{"compound": "AcScTeO6", "space_group": "P312, No. 149", "system": "-2% uniaxial deformation along [0001]", "method": "LMBJ", "theoretical band gap [eV]": 5.13}
{"compound": "IrSiTe", "space_group": "P2_1/c, No. 14", "method": "r2SCAN meta-GGA", "mean electron mass [electron masses]": 1.21}
{"compound": "ordered Ge0.625Si0.375", "space_group": "Cm, No. 8", "system": "(010) in-plane biaxial strain of -1%", "method": "DFT (PBEsol)", "energy relative to the unstrained cell [meV/atom]": 2.443, "mean in-plane stress, positive in tension [GPa]": -1.830}
{"compound": "CaPb2SnTe4", "space_group": "P2/m, No. 10", "system": "-1.2% uniaxial deformation along [001]", "method": "r2SCAN meta-GGA", "volume [Å³ per atom]": 33.7}